Calculated properties

At the DFT-LDA level, CaCu5-type Cu5Sr (ε_biax = -2% in the (0001) plane) shows a mean in-plane stress, positive in tension of -2.384 GPa.
According to DFT-LDA, α-nickel sulphide (P63/mmc) (ε_biax = -1% in the (0001) plane) (remark: doubtful) has a mean in-plane stress, positive in tension of -2.766 GPa.
According to PBE+D3(BJ), hcp Cu (P63/mmc) (+0.8% biaxial strain in the (0001) plane) (remark: doubtful) has a mean in-plane stress, positive in tension of 3.000 GPa.
At the GGA-PBEsol level, SbTe4 (P4/mcc) (+2.4% biaxial strain in the (001) plane) shows a mean in-plane stress, positive in tension of 2.334 GPa.
At the GGA-PBE level, HfO6Si2 (C222) (-2.4% (100) biaxial strain, out-of-plane dimension fixed) shows a mean in-plane stress, positive in tension of -5.286 GPa.
According to GGA-PBE, SnGe2SeTe2 (Imm2) (+3.6% biaxial strain in the (001) plane) has a mean in-plane stress, positive in tension of 2.888 GPa.
At the GGA-PBE level, zinc tin trioxide (ZnSnO3) (R32) (+2.4% (0001) biaxial strain, out-of-plane dimension fixed) shows a mean in-plane stress, positive in tension of 8.166 GPa.
At the r²SCAN level, Ge5Si3 (Cm) (+3% biaxial strain in the (001) plane, other dimensions held) shows a mean in-plane stress, positive in tension of 5.331 GPa.
According to DFT-LDA, molybdenum monocarbide (MoC) (P3m1) (+3% (0001) biaxial strain, out-of-plane dimension fixed) has a mean in-plane stress, positive in tension of 19.32 GPa.
At the GGA-PBEsol level, potassium sodium magnesium arsenide (KNaMg2As2) (P4mm) (ε_biax = +3% in the (100) plane) shows a mean in-plane stress, positive in tension of 1.841 GPa.
According to DFT-LDA, Co2Ni2Cu (R3m) (+1.5% biaxial strain in the (0001) plane, other dimensions held) (remark: doubtful) has a mean in-plane stress, positive in tension of 8.268 GPa.
At the rev-vdW-DF2 level, Mo4STe7 (Cm) (+2% biaxial strain in the (001) plane, other dimensions held) shows a mean in-plane stress, positive in tension of 1.763 GPa.
According to GGA-PBE, Ge3N8Si3 (R3) (+1% (0001) biaxial strain, out-of-plane dimension fixed) has a mean in-plane stress, positive in tension of 5.244 GPa.
At the GGA-PBEsol level, intermetallic Ni5Al3 (Cmmm) (ε_biax = -3% in the (001) plane) shows a mean in-plane stress, positive in tension of -10.30 GPa.
According to GGA-PBE, Hf3S4Si4Zr (I4mm) (ε_biax = +1.6% in the (100) plane) has a mean in-plane stress, positive in tension of 3.866 GPa.
At the GGA-PBEsol level, CO4Si (P2) (ε_biax = -3.6% in the (010) plane) shows a mean in-plane stress, positive in tension of -10.16 GPa.
According to GGA-PBE, BST 50/50 (BaSrTi2O6) (Amm2) (+3% (001) biaxial strain, out-of-plane dimension fixed) has a mean in-plane stress, positive in tension of 9.311 GPa.
At the GGA-PBEsol level, tungsten molybdenum oxide (W2MoO9) (Cmmm) (ε_biax = +3% in the (010) plane) shows a mean in-plane stress, positive in tension of 12.74 GPa.
According to GGA-PBE, copper cadmium hafnium oxide (Cu2CdHfO4) (C2/m) (ε_biax = +3% in the (001) plane) has a mean in-plane stress, positive in tension of 5.998 GPa.
According to GGA-PBE, titanium(IV) oxide (TiO2) (P3221) (+2.4% (0001) biaxial strain, out-of-plane dimension fixed) has a mean in-plane stress, positive in tension of 3.715 GPa.
According to GGA-PBE, scandium indium nitride (ScInN2) (C2/m) (+1.6% (001) biaxial strain, out-of-plane dimension fixed) has a mean in-plane stress, positive in tension of 6.280 GPa.
According to r2SCAN+D3(BJ), GaSbSe2Te (C2/m) (+3% (100) biaxial strain, out-of-plane dimension fixed) has a mean in-plane stress, positive in tension of 2.967 GPa.
At the PBE+D3(BJ) level, SeTe7W4 (Pm) (ε_biax = -3% in the (001) plane) shows a mean in-plane stress, positive in tension of -5.607 GPa.
According to GGA-PBEsol, Ge5N8Si (Pm) (ε_biax = -1% in the (010) plane) has a mean in-plane stress, positive in tension of -4.371 GPa.
According to revPBE+D3(BJ), C3GePb4 (P-4m2) (ε_biax = -1.5% in the (001) plane) has a mean in-plane stress, positive in tension of -1.354 GPa.
According to GGA-PBEsol, ZrWO5 (Pm) (-4.5% biaxial strain in the (100) plane, other dimensions held) has a mean in-plane stress, positive in tension of -13.45 GPa.
At the GGA-PBE level, rhenium molybdenum oxide (ReMoO6) (P4/nmm) (ε_biax = -3% in the (001) plane) shows a mean in-plane stress, positive in tension of -11.17 GPa.
According to GGA-PBEsol, ZrMoN2 (C2/m) (+1.6% biaxial strain in the (001) plane, other dimensions held) has a mean in-plane stress, positive in tension of 8.398 GPa.
At the GGA-PBEsol level, Bi3Ge4ScTe10 (Pm) (+1.5% (001) biaxial strain, out-of-plane dimension fixed) shows a mean in-plane stress, positive in tension of 1.559 GPa.
At the GGA-PBE level, hafnium(IV) oxide (HfO2) (Pbca) (ε_biax = +2.4% in the (001) plane) shows a mean in-plane stress, positive in tension of 9.731 GPa.
According to GGA-PBEsol, H4Pb2CuO4Cl2 (P4mm) (-1% biaxial strain in the (001) plane) has a mean in-plane stress, positive in tension of -1.028 GPa.
According to GGA-PBEsol, fluorite CdF2 (Fm-3m) (-3.6% biaxial strain in the (001) plane, other dimensions held) has a mean in-plane stress, positive in tension of -10.86 GPa.